Task: estimate the HSE result for RhRuLaAs2 [I-4m2].
Answer: elastic constant C33 104.2 GPa, elastic constant C44 35.63 GPa, Poisson's ratio (Hill average) 0.292, longitudinal speed of sound in a polycrystal 4.566 km/s, transverse speed of sound in a polycrystal 2.473 km/s and elastic Debye temperature 308.5 K

Q: What does GGA-PBEsol give for Ca2SbH [P4/nmm] (remark: without LO-TO splitting)?
A: The highest zone-center phonon is 974 cm⁻¹.

Q: What does GGA-PBEsol give for Pd3CuW2 [Pmm2] (keeping the W2PtPd3 lattice)?
A: The density of states within about 0.2 eV of the Fermi level is 0.577 states/eV per atom.

Q: What does BLYP give for aluminium tantalate (AlTaO4) [P2/c]?
A: The computed smallest direct gap is 3.796 eV.